Computed values

According to r²SCAN, ordered LaGe0.5Si0.5 (space group No. 12) has an electrons per atom (filled shells, Ge 4p) of 2.8, a band centre from the Fermi level (filled shells, Ge 4p) of -2.34 eV, an electrons per atom (filled shells, Si 3p) of 2.8 and a band centre from the Fermi level (filled shells, Si 3p) of -2.48 eV.

At the r²SCAN level, Sc2ZnSi2 (space group No. 127) shows a mean interband ε2 from 800 to 2500 nm of 32.

At the r²SCAN+rVV10 level, VW2Se4S2 (space group P3m1) shows an energy of formation of -0.7 eV/atom.

At the HSE06 level, ZnSnF4 (space group P1) shows a calculated least direct gap of 4.55 eV, a calculated band gap with spin-orbit coupling of 4.48 eV and a calculated least direct gap with spin-orbit coupling of 4.53 eV.

According to r²SCAN+rVV10, TlMgCl3 (space group No. 62) has an electrons per atom (filled shells, Tl 6s) of 1.9, a band centre from the valence band top (filled shells, Tl 6s) of -3.08 eV, an electrons per atom (filled shells, Tl 6p) of 0.8, an electrons per atom (filled shells, Cl 3p) of 5.6 and a band centre from the valence band top (filled shells, Cl 3p) of -2.36 eV.

According to r²SCAN+U+rVV10, CuSn(NH3)2(OH)6 (space group No. 2) has a Neel temperature of 4.3 K, a mean field temperature of 6.6 K, a Curie Weiss temperature of -5.5 K, a magnon bandwidth of 3.7 meV, a fastest magnon speed of 2.9 km/s and a slowest magnon speed of 0.89 km/s.

At the r²SCAN level, Ca4AgAl3 (space group Pmm2) shows an elastic constant (C11) of 33.0 GPa, an elastic constant (C12) of 29.7 GPa, an elastic constant (C13) of 27.1 GPa, an elastic constant (C22) of 79.0 GPa, an elastic constant (C23) of 25.2 GPa and an elastic constant (C33) of 64.8 GPa.

According to r²SCAN+U, Sr2ZrVO6 (space group No. 14) has a mean spins with what they induce (V) of 1 μB.

According to r²SCAN, Cs2SnF6 (space group No. 164) has an electron mass (in the ab plane) of 0.67 m_e and an electron mass (along c) of 0.69 m_e.

At the r²SCAN+U level, Tl2Ni(SO4)2·6H2O (space group No. 14) shows a sizes of spin moments (with spin-orbit coupling, Ni) of 1.73 μB and a net spin moment (with spin-orbit coupling) of 2.00 μB per formula unit.

At the r²SCAN+U level, Li2MnGe3O8 (space group No. 166) shows a distance to the next valence band of its spin of 0.00 eV.

At the r²SCAN level, CaAu8Zn2 (space group No. 12) shows a states at the Fermi level per eV per atom of its element (Ca 3d) of 0.24, a states at the Fermi level per eV per atom of its element (Au 5d) of 0.047 and a states at the Fermi level per eV per atom of its element (Zn 3d) of 0.004.

At the r²SCAN level, Rh2Zn13 (space group P-1) shows a plasma frequency of 4.61 eV, a rms Fermi velocity of 6.57 ×10⁵ m/s, a resistivity times mean free path of 16.3 ×10⁻¹⁶ Ω m², a lowest plasma frequency of 4.22 eV, a highest plasma frequency of 5.03 eV and a resistivity times mean free path along best axis of 13.9 ×10⁻¹⁶ Ω m².

At the r²SCAN+rVV10 level, K3Pb2Cl8 (space group No. 2) shows a bulk over shear modulus of 1.60, a longitudinal sound speed of 2.35 km/s, a transverse sound speed of 1.37 km/s, a mean sound speed of 1.52 km/s, a Debye temperature of 136 K and a minimum lattice thermal conductivity of 0.26 W/(m K).

According to r²SCAN, EuBi2O4Br (space group No. 123) has an elastic constant (C11) of 165 GPa, an elastic constant (C12) of 85.0 GPa, an elastic constant (C13) of 31.7 GPa, an elastic constant (C33) of 81.1 GPa, an elastic constant (C44) of 24.8 GPa and an elastic constant (C66) of 79.1 GPa.

According to r²SCAN, Ca5TiN4F2 (space group No. 38) has an energy above hull of 106 meV/atom, a cohesive energy of 4.97 eV/atom and a density of 3.04 g/cm³.

According to r²SCAN, Sc5Pt2Te2 (space group No. 64) has a mean Bader basin volume (Sc) of 11.9 Å³, a mean Bader basin volume (Pt) of 31.9 Å³ and a mean Bader basin volume (Te) of 39.6 Å³.

At the r²SCAN+U level, Ca2CuIrO6 (space group C2/m) shows a nearest neighbours (Ir–O) of 1.90 Å, a nearest neighbours (Cu–O) of 1.95 Å and a nearest neighbours (Ca–O) of 2.27 Å.

According to r²SCAN+U, montroseite VO(OH) has an energy of formation of -2.0 eV/atom.

At the r²SCAN level, CuNbTe2 (space group No. 11) (remark: metallic, and in good metals electrons carry most of the heat) shows a bulk over shear modulus of 1.74, a longitudinal sound speed of 4.05 km/s, a transverse sound speed of 2.31 km/s, a mean sound speed of 2.57 km/s, a Debye temperature of 270 K and a minimum lattice thermal conductivity of 0.60 W/(m K).

At the r²SCAN+rVV10 level, Fr2CdS2 (space group No. 72) shows a field gradient Vzz (Fr) of -11.9 ×10²¹ V/m², a field gradient's asymmetry (Fr) of 0.65, a field gradient Vzz (Cd) of -3.94 ×10²¹ V/m², a field gradient's asymmetry (Cd) of 0.15, a field gradient Vzz (S) of -6.29 ×10²¹ V/m² and a field gradient's asymmetry (S) of 0.08.

At the r²SCAN level, Cu2Ga2Se3S (space group C2) shows a quadrupole coupling size (Ga) of 1.78 MHz, a highest NQR line (Ga) of 0.957 MHz, a field gradient Vzz (S) of -7.19 ×10²¹ V/m², a field gradient's asymmetry (S) of 0.87, a quadrupole coupling size (S) of 12.1 MHz and a highest NQR line (S) of 6.75 MHz.

At the r²SCAN level, Zr2TaNi (space group No. 123) shows a permittivity at 633 nm (ε1) of -13 and a permittivity at 633 nm (ε2) of 29.

At the r²SCAN+rVV10 level, the 237Np Mössbauer spectrum of NaTlNpTe3 (space group No. 11) shows an isomer shift against NpAl2 (Np) of 5 mm/s.